Computed values

ordered CdS<sub>0.6</sub>Se<sub>0.4</sub> (C2, no. 5), silver substitutional on cadmium (Ag<sub>Cd</sub>) (site 1 of 3), 1 in 15 by PET-OMat-S+D3(BJ) (machine-learned potential) → substitution energy E<sub>sub</sub> 1.6 eV
γ-Nb<sub>4</sub>N<sub>3</sub> (I4/mmm, no. 139), fluorine substitutional on nitrogen (F<sub>N</sub>) (site 1 of 2), 1 in 15 by hybrid DFT (HSE06) → substitution energy E<sub>sub</sub> 0.9 eV
In<sub>5</sub>As<sub>3</sub>S<sub>3</sub> (Pm, no. 6), tin substitutional on indium (Sn<sub>In</sub>) (next to 4 As), 1 in 15 by DFT (r2SCAN) (remark: doubtful) → substitution energy E<sub>sub</sub> 1.3 eV
Si<sub>7</sub>C (Pm, no. 6), magnesium substitutional on silicon (Mg<sub>Si</sub>) (site 2 of 7), 1 in 28 by AM05 (remark: doubtful: it includes the strain energy of another functional's geometry) → substitution energy E<sub>sub</sub> 0.9 eV
Cd3Hg3Se2Te4 (P1), As substituting for Te (4-fold site), 1 in 8 by r2SCAN-L (remark: doubtful: it includes the strain energy of another functional's geometry) → substitution energy E<sub>sub</sub> 1.2 eV
Ga<sub>7</sub>As<sub>3</sub>Sb<sub>4</sub> (Cm, no. 8), silicon substitutional on gallium (Si<sub>Ga</sub>) (site 5 of 7), 1 in 21 by hybrid DFT (HSE06) (remark: doubtful) → substitution energy E<sub>sub</sub> 1.3 eV
X1-Lu<sub>2</sub>SiO<sub>5</sub>, hydrogen substitutional on oxygen (H<sub>O</sub>) (site 2 of 5), 1 in 20 by DFT (PBEsol) → substitution energy E<sub>sub</sub> 6.6 eV
ordered Sn<sub>0.25</sub>Ge<sub>0.1875</sub>Si<sub>0.5625</sub> (Pm, no. 6), indium substitutional on tin (In<sub>Sn</sub>) (next to 2 Si and 2 Sn), 1 in 8 by vdW-DF2 (remark: doubtful: it includes the strain energy of another functional's geometry) → substitution energy E<sub>sub</sub> 0.3 eV
chalcopyrite ZnGeP<sub>2</sub> (I-42d, no. 122), tellurium substitutional on germanium (Te<sub>Ge</sub>), 1 in 8 by DFT (PBEsol) → substitution energy E<sub>sub</sub> 2.6 eV
Ba<sub>2</sub>Mg<sub>3</sub>In<sub>4</sub>Al (P-4m2, no. 115), cadmium substitutional on indium (Cd<sub>In</sub>) (site 3 of 3), 1 in 16 by DFT (r2SCAN) → substitution energy E<sub>sub</sub> 0.5 eV
Hf<sub>6</sub>PtGe<sub>2</sub> (P31m, no. 157), silver substitutional on platinum (Ag<sub>Pt</sub>), 1 in 6 by r2SCAN+SOC (remark: doubtful: it includes the strain energy of another functional's geometry) → substitution energy E<sub>sub</sub> 2.9 eV
rock-salt CaO (Fm-3m, no. 225), cadmium substitutional on calcium (Cd<sub>Ca</sub>), 1 in 16 by hybrid DFT (HSE06) (remark: doubtful: it includes the strain energy of another functional's geometry) → substitution energy E<sub>sub</sub> 3.8 eV
ordered Rb<sub>0.5</sub>Li<sub>0.5</sub>Br (P4/nmm, no. 129), selenium substitutional on bromine (Se<sub>Br</sub>) (6-fold site), 1 in 16 by DFT (r2SCAN) (remark: doubtful: the cell's symmetry or starting geometry may have kept it from a lower structure) → substitution energy E<sub>sub</sub> 3.1 eV
AsO<sub>2</sub>, selenium substitutional on oxygen (Se<sub>O</sub>) (site 1 of 3) in a sheet, 1 in 16 by DFT (r2SCAN) → substitution energy E<sub>sub</sub> 1.8 eV
Ca3PdAl3Ge2 (P31m), Si substituting for Ge, 1 in 6 by SG4 (remark: doubtful: it includes the strain energy of another functional's geometry) → substitution energy E<sub>sub</sub> 0.3 eV
PtPdAl (Pnma), Hg substituting for Al, 1 in 8 by DFT (r2SCAN) (remark: doubtful) → substitution energy E<sub>sub</sub> 2.7 eV